The reaction Y-O + NH3 → Y-NH2 + H-O of one molecule with one Y-O bond in Y2Si2O7 in the amorphous state (at one 2.3 Å bond picked as typical, with the attacked Y bonded to 7 O, and the leaving O to 1 Si and 3 Y at angles of 98°, 105° and 129° to the bond) was studied in transition-state theory on r2SCAN+rVV10 (remark: not checked against measurements; a learned potential made the glass; other bonds change too; the attacked bond doesn't fully break; no tunnelling or back reaction), where its log10(A/s⁻¹) at 25 °C (ZPE term included in A) equals 13.8, its log10(A/s⁻¹) at 400 °C (ZPE term included in A) equals 13.2 and its log10(A/s⁻¹) at 900 °C (ZPE term included in A) equals 13.1.
Pt_2 on single-layer MoTe2 (unreacted with the surface) was studied in PBEsol (remark: the same calculation in r2SCAN+rVV10 missed its lab check), where its E_upright/heaped − E_flat equals 1.03 eV.
The O atom (of those within 4 Å) whose 1s level changes most at interstitial H (charge -1) in a-In-Ga-O (cation ratio In:Ga = 1:2) was studied in HSE06 on r2SCAN geometries (remark: such values missed their lab check; a learned potential made the glass; some sites include a lasting rearrangement of the glass; most sites probably have a lower form), where its average magnitude of C_Q = e²qQ/h for ¹⁷O across 32 sites equals 4.49 MHz, its ¹⁷O NMR quadrupolar coupling magnitude abs(C_Q), lowest of 32 sites equals 1.74 MHz, its highest absolute value of C_Q(¹⁷O) across 32 sites equals 6.60 MHz, its 1σ dispersion in the magnitude of C_Q (e²qQ/h) for ¹⁷O over 32 sites equals 1.47 MHz, its ⟨abs(C_Q)⟩ of ¹⁷O over 3 sites bonded to 3 Ga equals 5.55 MHz and its ¹⁷O NMR quadrupolar coupling magnitude abs(C_Q), averaged over the 6 sites with 2 O–In and 1 O–Ga bonds each equals 5.20 MHz.
Within r2SCAN, bismuth replacing lanthanum in A-La2O3 (charge -2) (remark: such values missed their lab check, which had only other elements; metastable, as the same atoms form a lower defect) is found to have a mean initial-state La 3d binding energy shift of 2 atoms at 3.3 Å from the defect centre, relative to the pristine crystal of -0.27 eV, a mean initial-state La 3d binding energy shift of 2 atoms at 3.4 Å from the defect centre, relative to the pristine crystal of -0.04 eV, a mean initial-state La 3d binding energy shift of 2 atoms at 3.8 Å from the defect centre, relative to the pristine crystal of 0.04 eV, a mean initial-state La 3d binding energy shift of 2 atoms at 4.1 Å from the defect centre, relative to the pristine crystal of -0.41 eV, a La 3d initial-state CLS (binding-energy scale, perfect-crystal reference) of one atom at a distance of 4.2 Å from the defect centre of -0.35 eV and a mean initial-state La 3d binding energy shift of 2 atoms at 4.6 Å from the defect centre, relative to the pristine crystal of -0.32 eV.